Simulation summary

formula  space group  system  functional  stored elastic energy under 1.4% shear deformation [meV/atom]  stored elastic energy under 3.5% shear deformation [meV/atom]  stored elastic energy under 7% shear deformation [meV/atom]  stored elastic energy under 10.5% shear deformation [meV/atom]
ruthenium monosilicide (RuSi)  Pm-3m, No. 221  under (110)[001] shear, all other stress components relaxed  r2SCAN  0.6  3.6  16.0  37.6